CdMn3Te4(10-10) surface (space group P-3m1, #164), 3.7 Å thin film
functional: r2SCAN
remark: not the ground state
WF: 4.68 eV

alpha-quartz GeO2(0001) surface (space group P3121, #152), 9.6 Å thin film
functional: LDA
calculated Eg (direct): 3.435 eV
experimental value: bulk GeO2 (hexagonal, quartz type, P3121): band gap = 6.6 eV

ZrNiSi2 (space group Pmn21)
functional: PBEsol
atomic volume: 14.1 Å³ per atom

AlBAsSb(11-20) surface (space group R3m, #160), 3.9 Å thin film
functional: PBE
surface energy σ: 0.58 J/m^2

TiAlO3 (space group R3c, #161)
functional: PBEsol
atomic volume: 9.5 Å³ per atom

Bi2Te2Se (space group R-3m, #166), two-dimensional structure, thickness of 2 layers
functional: PBE+D3(BJ)
cleavage energy: 0.44 J/m^2

6H-ZnS(10-10) surface, 10.9 Å thin film
functional: PBEsol
surface energy σ: 0.88 J/m^2

Sc4MgZnS8 (space group F-43m, #216)
functional: PBEsol
ΔEf: -1.72 eV atom⁻¹

Ta4Ti2NbVB8 (space group C2/m)
functional: vdW-DF-cx
remark: doubtful: it includes the strain energy of another functional's geometry
enthalpy of mixing ΔH_mix from the P2/m end members Ta2TiVB4 and Ta2TiNbB4: 5.165 meV atom⁻¹

BaAg4Sb2 (space group R-3m), neutral Ag vacancy (10-fold site), 28-atom cell, from the pure elements
functional: PBE
remark: doubtful: it includes the strain energy of another functional's geometry
energy of formation: 0.27 eV

Ti3C2Ge MAX phase, boron at the carbon position, B doping level: 8.33%
functional: r2SCAN
cell length a: 3.103 angstrom
unit-cell edge length c: 17.83 angstrom
⟨dNN⟩ (dopant site, 6-fold coordination): 2.189 angstrom
per-atom volume change ΔV/V0: 0.730 %

Sn2SiGe3 (space group Cm)
functional: SevenNet-l3i5 (machine-learned potential)
lowest optical phonon frequency at Γ (imaginary shown as negative): 64.81 1/cm

MgV2O6 (space group C2/m), neutral O vacancy (2-fold site), 27-atom cell, from the pure elements
functional: PBEsol
energy of formation: 4.57 eV

YSc2N3(10-10) surface (space group P-3m1, #164), 11.3 Å thin film
functional: LDA
WF: 3.90 eV

rhombohedral SbI3 (space group R-3, #148)
functional: PBE+D3(BJ)
electron effective mass: 0.49 mₑ

MgLu2S4 (space group I41/amd, #141), gold at the magnesium position, 1 out of 4
functional: PBE+D3(BJ)
calculated width of the largest electronic gap close to EF: 1.237 eV
calculated HOMO-LUMO gap: 0.000 eV

Cd2STe(11-20) surface (space group P3m1, #156), 6.5 Å thin film
functional: PBEsol
VBM depth below vacuum: 5.65 eV

Hf2ZrC3 (space group P-3m1), (10-10) surface, 11.3 Å film
functional: r2SCAN+rVV10
calculated energy band gap: 0.00 eV

Nb2AsN (space group Pc)
functional: r2SCAN
density: 7.409 g/cm3
⟨dNN⟩: 2.219 angstrom
cell length a: 4.426 angstrom
cell length b: 5.050 angstrom
unit-cell edge length c: 5.892 angstrom
conventional unit cell angle β: 110.7 degrees

Y3ScCu4 (space group Im-3m, #229), calcium at the scandium position, 1 out of 4
functional: revPBE
remark: doubtful: it includes the strain energy of another functional's geometry
substitution energy E_sub: 0.19 eV

CaAu2Cd, (110)-oriented film, thickness ≈ 7 Å, Mg substituted for the outermost Ca
functional: r2SCAN
remark: doubtful
WF: 4.26 eV

InAs, (110)-oriented film, thickness ≈ 9 Å, N substituted for the outermost As
functional: PBE
VBM depth below vacuum: 4.73 eV

InGaN2(010) surface (space group Pmc21, #26), 17.7 Å thin film
functional: PBE
⟨dNN⟩: 2.008 angstrom
separation of the film's two opposite outermost atomic planes: 15.59 angstrom
shortest nearest-neighbor distance: 1.955 angstrom

Mn2AlB2 MAB phase (space group Cmmm), (100) surface, 7.2 Å film
functional: PBEsol
total magnetic moment per atom: 0.59 Bohr magnetons per atom